Computed values

transition-state theory on optB88-vdW//r2SCAN+rVV10 (no better than guessing on published processes) gives the initial uptake of (1-ethyl-1,4-cyclohexadiene)(ethylbenzene)ruthenium after the inhibitor aniline (100 Pa; a full layer wherever it stays) on bare TiN(100) surface versus an amorphous SiO2 surface with 4.1 OH per nm² (precursor at 10 Pa) (remark: r2SCAN+rVV10 missed its lab check on sticking probabilities; first steps on ideal surfaces, not a film's selectivity; one patch of a glass that a learned potential made; the limits are for a further step that takes 1 s or no time; the reference surface relaxed to a lower form; the slab has a lower form; this approach missed its lab check on selectivity; uptake on SiO2 is rough; uptake on TiN(100) is rough) a lower-bound estimate of the decadic logarithm of the uptake-rate ratio of TiN(100) to SiO2 at 250 °C of -56.8, a lower-bound estimate of the decadic logarithm of the uptake-rate ratio of TiN(100) to SiO2 at 350 °C of -48.5, an upper bound on log10(r_TiN(100)/r_SiO2) at 250 °C of -52.2 and an upper bound on log10(r_TiN(100)/r_SiO2) at 350 °C of -42.6.